Simulation summary

formula & theory & remark & harmonic Gibbs free energy of adsorption at 10 Pa and 200 °C [eV] & harmonic Gibbs free energy of adsorption at 10 Pa and 300 °C [eV] & harmonic Gibbs free energy of adsorption at 10 Pa and 400 °C [eV] \\
\hline
NO adsorbed on Al-terminated D023-ZrAl$_{3}$(110) & r²SCAN+rVV10//rev-vdW-DF2 & the same calculation in rev-vdW-DF2 missed its lab check on binding energies; some starts fell apart, so it may be short-lived & -1.91 & -1.65 & -1.38 \\
CH$_{3}$N(CH$_{3}$)CH$_{2}$CHNCH$_{3}$/Ni$_{2}$Al$_{3}$(10$\bar{1}$1) (Al-terminated) & rev-vdW-DF2 & this method missed its lab check on binding energies & -1.47 & -1.15 & -0.84 \\